With r2SCAN, we obtain for aluminum arsenide (F4̄3m, No. 216) (constant hydrostatic P = −2 GPa, tension ∥ [111], other σ_ij relaxed, σ and ε referenced to the state under P alone) a minimum Al–As distance at maximum stress among atoms that are neighbors in the unstrained crystal of 2.5 Å and a maximum Al–As bond length at peak stress (bonds as defined in the unstrained crystal) of 2.85 Å.